InAl₂B₂BiSb₄ (space group Imm2, No. 44) / LAK / computed band gap: 0.00 eV
Mg₄WTe₃O₁₆ (space group C2, No. 5) / HSE06 / computed band gap: 4.29 eV
Y₂Mn₂Ga₂B (space group C2/m, No. 12), -1% biaxial strain in the (100) plane / HSE06 / computed band gap: 0.00 eV
Zr2P2Te (space group Immm) / M11-L / computed band gap: 0.00 eV
UBi2O6 (space group P-3m1), +3% biaxial strain in the (0001) plane / HSE06 / computed band gap: 2.73 eV
ordered KSbS₀.₅Se₁.₅ (space group P1, No. 1) / HSE06 / computed band gap: 1.99 eV
LiGaCl3Br (space group P1) / PBEsol / computed band gap: 4.24 eV
C₆H₁₈F₂N₂Pd (space group C2/m, No. 12) / HSE12s / computed band gap: 4.92 eV
Cs₂NaSbO₄ (space group I-4, No. 82), at 0.5 GPa / HSE06 / computed band gap: 4.54 eV
ordered In₀.₇₅Ga₀.₂₅P₀.₂₅As₀.₇₅ (space group Cm, No. 8), -2% biaxial strain in the (001) plane / HSE06 / computed band gap: 0.69 eV
VHf3S4Te4 (space group P3m1), +3.6% shear strain between [11-20] and [0001] / HSE06 / computed band gap: 0.00 eV
Y₄Rh₂Co₂BC (space group I4/mmm, No. 139) / HSE06 / computed band gap: 0.00 eV
alpha-SnSe (space group Pnma, No. 62), +0.75% uniaxial strain along [001] / TASK / computed band gap: 1.46 eV [measured: unstrained SnSe (orthorhombic, Pnma): band gap 0.9 eV]
TiRuNi₃In₃ (space group Amm2, No. 38) / WC / computed band gap: 0.00 eV
K₂GeI₄ (space group I4/mmm, No. 139) / HSE06 / computed band gap: 1.12 eV
Fe3CoMnNi (space group P4mm), +0.8% biaxial strain in the (001) plane / PBEsol+SOC / computed band gap: 0.00 eV
LaYO3 (space group Imma), +2% biaxial strain in the (100) plane / mBJ / computed band gap: 4.09 eV
TaPt₃Se₈ (space group C2/m, No. 12), +0.8% uniaxial strain along [001] / HSE06+D3(BJ) / computed band gap: 0.00 eV
B2 CoFe / SCAN / computed band gap: 0.00 eV [measured: CoFe (phase not stated): band gap 0 eV (metallic, no gap)]
TiPd3Au2 (space group Cmmm) / PBEsol+DMFT / computed band gap: 0.00 eV
AgAlSTe (space group C2, No. 5), I212121 order / mBJ / computed band gap: 1.89 eV
ZrS₂I₂ (space group P-1, No. 2), +0.5% biaxial strain in the (001) plane / HSE06+D3 / computed band gap: 2.14 eV
Rb₂Si₂Se₅ (space group C2/c, No. 15), -3.6% biaxial strain in the (001) plane, other dimensions held / GW (G0W0@PBEsol) / computed band gap: 3.83 eV
Ag₁₂Sn₃Au (space group Fmm2, No. 42) / HSE06 / computed band gap: 0.00 eV